Calculated properties

compound & space group & functional & B0 [GPa] \\
\hline
Cs2AuCdO & P21/m & PBEsol & 17 \\
ordered GaP0.6As0.4 & Imm2 & PBEsol & 78 \\
Pd6AlIn & Fm-3m & r2SCAN & 171 \\
Th4N2Bi2SO & C222 & r2SCAN & 86 \\
SrCaAg3 & Cmcm & PBEsol & 42 \\
LaFAt2 & R3m & rVV10 & 29 \\
MoCo3Al2 & P4/mmm & PBEsol & 223 \\
AlGaGe4Sb2 & I-4 & r2SCAN & 58 \\
Pt5Ge & C2/m & PBEsol & 251 \\
Sn3SiGe2N8 & Cm & PBEsol & 204 \\
BaSr5Sn2Te8 & Amm2 & PET-OMAD-S (machine-learned potential) & 33 \\
V5CrPd2 & P-4m2 & SevenNet-0 (machine-learned potential) & 199 \\
antimony selenobromide & P3m1 & HSE06+D3 & 20 \\
TlCl2Br & Cm & rVV10 & 14 \\
ordered Ta0.5Nb0.5W2 & P-1 & r2SCAN & 273 \\
Sc4InGeC2 & P-6m2 & PBEsol & 98 \\